{"formula": "RhAsP", "sg": "P2_1/c", "case": "(0 0 1) surface, slab thickness = 11.0 Å", "xc": "r2SCAN+rVV10", "workfunction [eV]": 5.0}
{"formula": "CoGa2S4", "sg": "I-4", "xc": "HSE06", "computed largest energy gap near the Fermi level [eV]": 3.035, "computed E_gap (HOMO-LUMO) [eV]": 3.035, "largest local spin magnetic moment μ_spin [μ_B]": 2.587}
{"formula": "BaSi", "sg": "Pnma", "case": "V_Ba^0 defect, 32-atom supercell, Si-rich conditions", "xc": "LDA", "remark": "doubtful: it includes the strain energy of another functional's geometry", "energy of formation [eV]": 1.5}
{"formula": "WMo2S5Te", "sg": "P3m1", "case": "neutral W-on-Te antisite, 36-atom cell", "xc": "HSE06", "total spin moment per cell [μ_B]": 2, "largest local spin magnetic moment μ_spin [μ_B]": 1.099}
{"formula": "LaCu2Zn4", "sg": "I4/mmm", "case": "Y_La defect, substitution level 1/4", "xc": "r2SCAN", "lattice parameter a [Å]": 6.611, "unit-cell parameter c [Å]": 5.086, "average bond length at the dopant site (12 nearest neighbors) [Å]": 2.986, "relative change in volume per atom [%]": -1.587}
{"formula": "Pt3Cu", "sg": "R-3m", "case": "(11-20) surface, slab thickness = 5.4 Å", "xc": "HSE06", "DOS near EF (about ±0.2 eV) [states/eV per atom]": 0.822}
{"formula": "BaOsBiO6", "sg": "P312", "case": "H_i^0 defect, 27-atom host supercell", "xc": "AM05", "DOS near EF (about ±0.4 eV) [states/eV per atom]": 0.397, "spin polarization near EF [%]": 23.83, "total spin moment per cell [μ_B]": 2.068, "largest local spin magnetic moment μ_spin [μ_B]": 0.455}
{"formula": "PdNi4Cu4", "sg": "I4/mmm", "case": "(001) surface, 3.5 Å film", "xc": "optPBE-vdW", "remark": "doubtful: it includes the strain energy of another functional's geometry", "surface energy γ [J/m²]": 1.8}
{"formula": "HfBiTe", "sg": "R-3m", "case": "two-dimensional crystal, 1 monolayer", "xc": "rev-vdW-DF2", "DOS near EF (about ±0.2 eV) [states/eV per atom]": 0.484}
{"formula": "SrAg2BiF8", "sg": "P-1", "xc": "HISS", "DOS near EF (about ±0.4 eV) [states/eV per atom]": 0.405}
{"formula": "AuCu5Sn5Bi", "sg": "P1", "case": "Au_i^0 defect, 24-atom supercell, referenced to the pure elements", "xc": "r2SCAN", "remark": "doubtful", "energy of formation [eV]": 0.6}
{"formula": "La2Sc2Bi2P", "sg": "I4/mmm", "case": "As_Bi defect, substitution level 1/10", "xc": "r2SCAN", "lattice parameter a [Å]": 4.878, "unit-cell parameter c [Å]": 16.78, "average bond length at the dopant site (9 nearest neighbors) [Å]": 3.260, "relative change in volume per atom [%]": -1.136}